DFT results

α-cristobalite SiO2(101) with 4.9 single silanols per nm², C atom (in C6H20HfN3O3Sn; bonded to 3 H and N; C-N 1.47 Å; one of 2 alike) of the adsorbed product of the step Sn-O-H* + Hf(NMe2)4 → Sn-O-Hf(NMe2)3* + HNMe2 (earlier: SnCl4 binds at O-H and loses Cl as HCl, then H2O replaces the grafted group's Cl with OH, releasing HCl (three times)), coverage 0.61 per nm²
functional: HSE06 ΔSCF on r2SCAN+rVV10 geometries
remark: its lab check passed, but had no case like this; the product may have lower forms
BE(C 1s) relative to E_vac of the surface prior to adsorption (single-line experimental calibration): 291.67 eV